{"compound": "α-PbO₂-type polymorph of TiO₂ with 1 substitutional Ba (Ti site) and 1 O vacancy per 16 TiO₂ units", "system": "stress-free P1 structure, lowest-energy arrangement identified", "method": "HSE06 on r²SCAN+rVV10 geometries", "remark": "not checked against measurements; the α-PbO2-type cell is partly reconstructed; the α-PbO2-type cell's phonons weren't tested", "calculated VBM–CBM gap [eV]": 4.09}
{"compound": "polar orthorhombic (Pca21) HfO2 with Sb on 18.8% of the cation sites and compensating vacancies on 4.69% of the O sites", "system": "stress-free, one quasi-random Hf26Sb6O61 cell", "method": "DFT (LDA)", "remark": "not checked against measurements", "a lattice parameter [Å]": 5.254, "lattice constant b [Å]": 5.023, "lattice constant c [Å]": 5.057}
{"compound": "amorphous In-Ga-Zn-O (In:Ga:Zn = 2:1:3)", "system": "O atom (bonded to 2 In and 2 Zn; to 1 In and 3 Zn without the defect; 3.40 Å from the defect) at interstitial H (charge -1; as H on metal; nearest metals Zn at 1.6 Å, Zn at 1.9 Å, Zn at 2.1 Å, Zn at 2.3 Å and Zn at 3.0 Å)", "method": "LAK on r²SCAN geometries", "remark": "such values missed their lab check; a learned potential made the glass; usually not the lowest form at this charge", "¹⁷O quadrupole coupling C_Q (eQV_zz/h) [MHz]": 1.81}
{"compound": "thermal ALD of RhAl on Al/Rh-terminated RhAl(110) from RhF6, then Al(CH3)3, then H2", "system": "doses: 10 Pa for 2 s then 100 Pa for 10 s then 100 Pa for 10 s, with 5 s purges", "method": "a mean-field microkinetic model on optB88-vdW//rev-vdW-DF2 (worse than guessing on published processes)", "remark": "this model missed its lab check; saturation is unsure, as dense layers rebuild the surface; self-limited growth; the amount may depend on the film's assumed reach; the cycles swing, perhaps falsely, and their mean is taken", "net Al loading per cycle at T = 400 °C [atoms/nm²]": 2.6, "net Rh loading per cycle at T = 400 °C [atoms/nm²]": 2.8}
{"compound": "the aqueous conversion of [Cu(NH2OH)(H2O)3]⁺ (roughly seesaw, singlet, ligand bound by 1 amine N, protonated at O on N) to [Cu(NH2OH)(H2O)2]⁺ (T-shaped, singlet, ligand bound by 1 amine N, protonated at O on N)", "system": "balanced by liquid water; ligand, in any protonation state: hydroxylamine", "method": "LC-ωPBE-D3(BJ)/SMD//B3LYP-D4 with no outer waters", "remark": "not checked against measurements", "standard Gibbs energy change at 25 °C [kJ/mol]": -7.4}
{"compound": "reaction Rh(acac)(CO)2* → Rh(CO)2* + acac* on Rh(111) precovered with 10.2 Si per nm²", "system": "1.57 nm² cell, acac: acetylacetonate", "method": "r²SCAN+rVV10//rev-vdW-DF2", "remark": "the same calculation in rev-vdW-DF2 missed its lab check on clean surfaces' barriers; the slab's lower magnetic state isn't used; it binds differently on the clean surface", "difference in gas-referenced transition-state energy between the covered and clean surfaces (covered − clean) [eV]": -0.32}
{"compound": "clean tungsten (110) surface", "system": "tetrakis(dimethylamido)hafnium adsorbed on a full inhibitor layer of benzenethiol (bound by PhSH → C6H5* + S* + ½ H2; 2.0 per nm²), less one molecule per cell,, in-plane cell area 1.48 nm²", "method": "r²SCAN+rVV10", "remark": "not checked against measurements", "non-dissociative adsorption energy (negative if bound) [eV]": -1.72}
{"compound": "the 180° domain wall on (010) in polar orthorhombic (Pca21) HfO2", "system": "with the tetragonal pattern reversed and the polar layers in register, which is locally Pbca, strained across the polar axis by 0% along a and +3% along b", "method": "DFT (r2SCAN)", "remark": "not checked against measurements", "DW energy [mJ/m²]": 0.0, "barrier for the whole wall to move one step with oxygen crossing the cation plane [mJ/m²]": 269.5, "polarization difference across the wall, with oxygen crossing the cation plane [μC/cm2]": 140.1}
{"compound": "Si(111) covered by 1 ML Cl (one per top Si atom)", "system": "etch step (*Si)3SiCl + HF(g) → (*Si)2SiClF + *SiH (HF breaking the Si-Si back bond), 1.15 nm² slab cell", "method": "r²SCAN+rVV10", "zero-point correction to the adsorption energy before reaction [eV]": 0.03}
{"compound": "amorphous In-Ga-Zn-O (In:Ga:Zn = 3:1:2)", "system": "O atom (bonded to 3 In and 1 Zn; 3.75 Å from the defect) at interstitial H (charge +1; as a hydroxyl; nearest metals In at 2.6 Å, In at 2.6 Å, In at 2.7 Å, In at 3.1 Å and In at 3.3 Å)", "method": "DFT (r2SCAN)", "remark": "not checked against measurements; a learned potential made the glass; without the cell's charged background, about 0.2 eV higher per unit of positive charge; with the core hole its sign may differ", "O 1s BE shift (initial state only) vs. mean O BE of the defect-free film [eV]": 0.32, "defect-induced initial-state shift in the O 1s binding energy of the same atom [eV]": 0.10}
{"compound": "amorphous In-Ga-Zn oxide (In:Ga:Zn = 4:1:1)", "system": "O atom (bonded to 2 In and 1 Ga; 3.47 Å from the defect) at an O vacancy (charge 0; the missing O was bonded to 2 In and 1 Ga; nearest metals In at 1.6 Å, In at 1.8 Å, Ga at 2.8 Å, In at 3.2 Å and In at 3.9 Å)", "method": "DFT (r2SCAN)", "remark": "not checked against measurements; a learned potential made the glass; includes a lasting rearrangement of the glass; with the core hole its sign may differ", "O 1s BE shift (initial state only) vs. mean O BE of the defect-free film [eV]": -0.30, "defect-induced initial-state shift in the O 1s binding energy of the same atom [eV]": -0.35}
{"compound": "a-SiO₂ slab with 4.1 surface OH per nm²", "system": "(cyclopentadienyl)tris(dimethylamido)zirconium adsorbed, cell footprint 1.45 nm², gas pressure set to 10 Pa", "method": "transition-state theory on HSE06-D3(BJ)//r²SCAN+rVV10", "remark": "not checked against measurements; one patch of a glass that a learned potential made; the slab has a lower form", "log10(equilibrium coverage) of the molecularly adsorbed species at 250 °C, as a fraction of sites and with reactions neglected": -4.7}
{"compound": "a 4-layer stack of MoS2 in AbA BcB AbA BcB stacking", "system": "sites lettered from the bottom, anions in capitals, doped by two symmetric gates, carriers at 300 K, atoms held fixed", "method": "DFT (LDA)", "remark": "not checked against measurements; rough if the carriers fill a light pocket", "μ − E_VBM at an areal hole density of 3×10¹³ cm⁻² [meV]": -96, "μ − E_VBM at an areal hole density of 1×10¹³ cm⁻² [meV]": -24, "μ − E_VBM at an areal hole density of 0.3×10¹³ cm⁻² [meV]": 20, "Fermi level position with respect to the CBM for 0.3×10¹³ electrons/cm² [meV]": -70, "Fermi level position with respect to the CBM for 1×10¹³ electrons/cm² [meV]": -37, "Fermi level position with respect to the CBM for 3×10¹³ electrons/cm² [meV]": -3}
{"compound": "clean beta-phase Ga₂O₃(010) substrate after GeH₄ adsorption", "system": "coverage 0.73 per nm², reacted: split into GeH3 (on O) and H (on Ga), 1 Ge-H bond opened", "method": "HSE06-D3//r²SCAN+rVV10", "remark": "not checked against measurements; the surface is metastable, as it has a lower form; other products may be lower", "ΔE_ads, reactive, from the gas phase (exothermic < 0) [eV]": -1.79}
{"compound": "vitreous Hf₂Si₂O₅N₂", "system": "reaction Si-O + HF → Si-F + H-O of one molecule with one Si-O bond, at one 1.64 Å bond picked for a low transition state and for a low product, with the attacked Si bonded to 3 O and 1 N, and the leaving O to 1 Si and 2 Hf at angles of 90° and 138° to the bond", "method": "r²SCAN on r²SCAN+rVV10 geometries", "remark": "barely checked against measurements; a learned potential made the glass; other bonds change too; probably about 0.2 eV too low, to judge by coupled cluster on molecules; the search is unsure in glasses with a metal; the attacked bond doesn't fully break", "reaction barrier measured from the free molecule and the empty glass [eV]": -0.30, "transition-state energy above the molecule's lowest state beside the bond [eV]": 0.13}
{"compound": "F in the Σ = 5 (310) symmetric tilt boundary of fcc Cu, tilt axis [001]", "system": "occupying Cu lattice sites, 1.24 solutes per nm²", "method": "PBEsol + Landauer transport", "remark": "the same calculation in r2SCAN missed its lab check on pure metals' clean boundaries", "RA_doped − RA_clean [fΩ m²]": 0.104, "ASR (area-specific resistance) [fΩ m²]": 0.256, "R̄ [%]": 22.7, "Landauer conductance per unit area [×10¹⁵ S/m²]": 0.8868}
{"compound": "polar orthorhombic HfO₂ whose cation sites are 3.12% Gd and 3.12% Sc, with 1.56% of the O sites vacant to compensate", "system": "unstressed, one Hf₃₀GdScO₆₃ special quasi-random structure, single-domain, long axis labelled 1, positive 3 along the polarization relative to the fluorite parent phase", "method": "DFT (r2SCAN)", "remark": "not checked against measurements", "piezo coefficient d33 [pm/V]": -1.5, "piezo coefficient d31 [pm/V]": -3.4, "piezo coefficient d32 [pm/V]": -1.6, "piezo coefficient d15 [pm/V]": -3.1, "piezo coefficient d24 [pm/V]": 7.0, "d33,f (clamped film, along c) [pm/V]": -2.94}
{"compound": "Zr(NMe2)4 adsorbed on bare rutile TiO2(110)", "system": "coverage 0.87 × 10¹⁴ cm⁻², molecular state", "method": "HSE06-D3//r²SCAN+rVV10", "remark": "not checked against measurements; partly dissociated, with a bond stretched by over 18%; the gap nearly closes, so it's sensitive to the cell and method; depends on the slab's thickness; at best metastable, as a reacted form is lower in r2SCAN+rVV10", "adsorbate binding energy E_b (more negative = stronger binding) [eV]": -3.00}
{"compound": "transition state for diffusion of F into the Al-terminated γ-TiAl(110) surface", "system": "indices of the four-atom cell, 1.5 F atoms/nm², between its most stable site on the surface and that up to 2.15 Å deep", "method": "rev-vdW-DF2", "maximum displacement of the host atoms [Å]": 0.66, "elastic strain energy stored in the host lattice [eV]": 1.38}
{"compound": "hydrogenated amorphous silicon carbonitride (SiCN:H) with 39% H (modelled as Si36N22C28H54)", "system": "reaction Si-N + CH3OH → Si-OCH3 + H-N of one molecule with one Si-N bond, at one 1.77 Å bond picked for a low transition state, with the attacked Si bonded to 2 N and 2 C, and the leaving N to 1 H and 2 Si at angles of 116° and 118° to the bond", "method": "r²SCAN+rVV10", "remark": "not checked against measurements; the glass is a bond-switching model", "energy of the molecular precursor state relative to the gas-phase molecule plus the empty glass [eV]": -0.58}
{"compound": "a free-standing (001) film of 6 cation layers cut from tetragonal (P42/nmc) Hf0.5Zr0.5O2", "system": "indexed on a 3.6 × 3.6 × 5.2 Å cell, Hf and Zr in alternate planes, with 2 × (O replaced by NH) on each face per 26 Å² cell", "method": "r²SCAN+rVV10", "remark": "not checked against measurements", "bulk energy of the parent phase with respect to monoclinic P21/c bulk [meV per cation]": 94.5}
{"compound": "clean (100) surface of TiN", "system": "MoOCl4 adsorbed, in-plane cell area 1.16 nm²", "method": "RPBE//r²SCAN+rVV10", "remark": "not checked against measurements; the adsorbed molecule has a nearly broken bond", "non-dissociative adsorption energy (negative if bound) [eV]": -3.34}
{"compound": "arsenic selenide", "space_group": "C2/m", "system": "Ge atom occupying a Se lattice site (GeSe), Wyckoff position 4i, 3-fold coordinated by As, average bond length 2.64 Å", "method": "DD-RSH-CAM", "nearest-neighbour Ge–As distance, charge state 0 [Å]": 2.52, "displacement of Ge from the lattice site in charge state 0 [Å]": 0.69, "nearest-neighbour Ge–As distance, charge state -2 [Å]": 2.53, "displacement of Ge from the lattice site in charge state -2 [Å]": 0.18}
{"compound": "interstitial Ga in organosilicate glass (SiCOH) with a CH3/Si ratio of 2/3", "system": "total cell charge 0, mean over cells of the lowest-energy site", "method": "DFT (r2SCAN)", "remark": "the glass is a bond-switching model", "Bader charge of Ga [e]": 0.11, "total magnetic moment [μ_B]": 1}
{"compound": "amorphous-phase InGaZnO₄", "system": "O atom (bonded to 1 In, 1 Ga and 1 Zn; 3.19 Å from the defect) at an O vacancy holding one H (charge -1; as H on metal; the missing O was bonded to 1 In, 1 Ga and 2 Zn; nearest metals Ga at 2.0 Å, In at 2.1 Å, Zn at 2.3 Å, Zn at 2.4 Å and In at 3.6 Å)", "method": "HSE06 on r²SCAN geometries", "remark": "such values missed their lab check; a learned potential made the glass; it may ionize in a larger cell; metals trap two of the electrons, and in HSE06 such forms are almost never as stable as charge +1", "¹⁷O quadrupole coupling C_Q (eQV_zz/h) [MHz]": 3.98}
{"compound": "tetragonal (P42/nmc) phase of Hf₀.₅Zr₀.₅O₂ doped with Be on 3.12% of cation sites, with 1.56% of the O sites vacant for charge compensation", "system": "in-plane lattice fixed to the polar phase's (111) plane at +2% biaxial strain, most stable orientation of this phase, one Zr₁₆Hf₁₅BeO₆₃ special quasirandom structure", "method": "DFT (r2SCAN)", "remark": "not checked against measurements; the tetragonal cell is distorted, and is tetragonal only on average", "average ion-clamped dielectric constant ε_∞": 4.78}
{"compound": "β-Si₃N₄(0001) surface with 6.0 NH₂ and 6.0 NH groups per nm²", "system": "Cl atom (in Cl4H2NSi2; bonded to Si; Cl-Si 2.05 Å; one of 3 alike) of the adsorbed product of the step N-Si(SiCl3)Cl2* + NH3 → N-Si(SiCl3)Cl(NH2)* + HCl (earlier: Si2Cl6 binds at N-H and loses Cl as HCl; SiCl3 = trichlorosilyl), adsorption density 0.67 nm⁻²", "method": "HSE06 ΔSCF on r²SCAN+rVV10 geometries", "remark": "its lab check passed, but had no case like this; the product may have lower forms", "Cl 2p3/2 BE (vs. E_vac of the adsorbate-free surface, one-point calibration to experiment) [eV]": 204.31}
{"compound": "gas-phase ion-pair formation e⁻ + Ru(CO)3(NCMe) → Ru(CO)2(NCMe)⁻ + CO⁺ + e⁻", "system": "NCMe: acetonitrile", "method": "ωB97M-V//ωB97X-D3(BJ)", "remark": "not checked against measurements", "thermodynamic threshold energy at 0 K [eV]": 15.04}
{"compound": "cation-deficient wurtzite Al₀.₇₅Sc₀.₂₅N with 2.08% of cation sites vacant to compensate Si on 6.25% of cation sites", "system": "(0001) film, -1% biaxial strain, one Al₃₂Sc₁₂Si₃N₄₈ SQS, single-domain", "method": "r²SCAN+rVV10", "remark": "not checked against measurements", "piezoelectric tensor component e33 [C m⁻²]": 1.96, "piezoelectric tensor component e31 [C m⁻²]": -0.64, "piezoelectric tensor component e15 [C m⁻²]": -0.36, "clamped-film piezoelectric coefficient e31,f [C m⁻²]": -1.53}
{"compound": "aluminum nitride", "system": "C at an interstitial site (Cᵢ), charge 0, spin 1, about Cs symmetry, nucleus: N with 4 Al at 1.86 to 1.90 Å, 2.98 Å from the atom with the most spin, mean of 2 alike", "method": "hybrid DFT (HSE06)", "remark": "the ground state is unsure", "¹⁴N A-tensor eigenvalue of smallest magnitude [MHz]": 3.89, "principal component of A(¹⁴N) with the second-largest magnitude [MHz]": 3.92, "A(¹⁴N) principal value (largest in magnitude) [MHz]": 6.28, "core spin-polarisation contribution to the ¹⁴N Fermi contact term [MHz]": -0.60}
{"compound": "tetragonal (P42/nmc) phase of ZrO₂ doped with Gd on 6.25% of cation sites, with 1.56% of the O sites vacant for charge compensation", "system": "no applied stress, one SQS realization with cell contents Zr₃₀Gd₂O₆₃", "method": "hybrid DFT (HSE06)", "remark": "the same calculation in r2SCAN+rVV10 missed its lab check", "one third of the trace of the static dielectric tensor at fixed strain": 44.6, "lowest eigenvalue of the clamped static dielectric tensor": 21.3, "intermediate principal clamped static permittivity ε^S": 55.3, "largest principal static relative permittivity ε^S": 57.1}
{"compound": "PtAl2", "space_group": "Fm-3m", "system": "C trapped at a vacancy of Al, C next to 4 Al and 1 Pt, host Pt displaced off the lattice sites", "method": "PBEsol on rescaled r²SCAN geometries", "remark": "not checked against measurements; a lower, broken-up form of the interstitial isn't counted", "interstitial C–vacancy binding energy without zero-point correction (positive = attractive) [eV]": 1.25, "C–vacancy binding energy (relative to interstitial C, positive for attraction, with r2SCAN ZPE correction) [eV]": 1.27}